Computed values

Ga2AlAsTe2S (space group Cm) by vdW-DF-cx (remark: doubtful: it includes the strain energy of another functional's geometry) → energy of mixing from Ga2AlAsTe3 and Ga2AlAsS3 in the Cm structure -10.80 meV/atom